Computed values

According to WC, AuBSe2 in No. 156 (-1.5% biaxial strain in the (0001) plane) has a density of states within about 0.2 eV of the Fermi energy of 0.233 states/eV per atom.
According to rev-vdW-DF2, SnIn2Te4 in R-3m has a density of states within about 0.2 eV of the Fermi energy of 0.347 states/eV per atom.
At the AM05 level, calcite-type VBO3 shows a density of states within about 0.2 eV of the Fermi energy of 0.426 states/eV per atom, a DOS spin polarization near EF of 100 % and a largest on-site spin moment of 1.910 Bohr magnetons.
At the SCAN level, Sn4C3Ge in No. 25 shows a density of states within about 0.2 eV of the Fermi energy of 0.202 states/eV per atom.
According to DFT-LDA, IrCu3 in Cmmm (at 12 GPa) has a density of states within about 0.2 eV of the Fermi energy of 0.531 states/eV per atom and a Fermi velocity averaged over the Fermi surface of 5.239 10⁵ m/s.
At the GFN1-xTB (tight binding) level, SnSi3CGe3 in No. 25 (-1.2% biaxial strain in the (001) plane) shows a density of states within about 0.2 eV of the Fermi energy of 0.117 states/eV per atom, a strain energy of 2.464 meV/atom and a mean biaxial stress (tension positive) of -1.625 GPa.
At the DFT (PBE) level, LaSbTe in No. 129 (-1.6% biaxial strain in the (110) plane) (remark: doubtful) shows a density of states within about 0.2 eV of the Fermi energy of 0.236 states/eV per atom.
At the DFT (PBEsol) level, In3GaN3Sb in No. 6 shows a density of states within about 0.2 eV of the Fermi energy of 0.202 states/eV per atom.
According to PW91, CdSnAsBi in No. 160 (remark: doubtful) has a density of states within about 0.2 eV of the Fermi energy of 0.073 states/eV per atom.
At the DFT (PBEsol) level, TaNb3N4 in No. 166 (at 7.5 GPa) shows a density of states within about 0.2 eV of the Fermi energy of 0.428 states/eV per atom.
According to DFT (PBE), Nb6CN2 in No. 164 (remark: doubtful: the average over energy may be far from the value at the Fermi level itself, and can even change the other way) has a density of states within about 0.2 eV of the Fermi energy of 0.435 states/eV per atom.
At the DFT-LDA level, ScYAlN3 in No. 156 (on the lattice of ScInAlN3) shows a density of states within about 0.2 eV of the Fermi energy of 0.011 states/eV per atom.